Simulation summary

1. bare W(110) slab, bis(acetylacetonato)dioxomolybdenum adsorbed on a full inhibitor layer of aniline (bound by aniline → C6H6N* + ½ H2; 2.0 per nm²), surface cell area 1.48 nm²: r²SCAN+rVV10 minimum O(molecule)–W(surface) distance 1.99 Å, minimum Mo(molecule)–W(surface) distance 2.70 Å, precursor Mo height above the top non-hydrogen atom of the undisturbed layer -0.3 Å, Bader charge of the adsorbate -2.47 e